Simulation summary

With PBE, we obtain for bromine on the sulfur site in orthorhombic Zn₂SSe (space group Pmn2₁, No. 31) (substituted fraction x = 1/8) (remark: doubtful: it includes the strain energy of another functional's geometry) a substitution energy E_sub of 1.68 eV. With PBEsol, we obtain for P substituting for Se in rock-salt PbSe (space group Fm-3m) (1 in 16) a substitution energy E_sub of 1.76 eV.